Q: What does HSEsol give for FeRu4CoAl6 in Amm2 (remark: not the ground state)?
A: The theoretical band gap is 0.0 eV.

Q: What does HSE06 give for a (100) film of CaCuP2 (about 10 Å thick (on the ordered crystal's own axes), with Y for the outermost Ca)?
A: The theoretical band gap is 0.0 eV.

Q: What does r²SCAN give for the (11-20) surface of Ta2MoCrN4 in P-6m2 (7.1 Å film)?
A: The theoretical band gap is 0.0 eV.

Q: What does HSE06 give for FeSbSe in P2_1/c?
A: The theoretical band gap is 1.2 eV.